First-principles data

Within RPBE, a (010)-oriented surface of Mn2AuTe6 (Pbca) (slab: large) is found to have an adsorption energy of H by RPBE of 0.58 eV, an adsorption energy of CO by RPBE of -0.55 eV and an adsorption energy of H less that of CO by RPBE of 1.13 eV.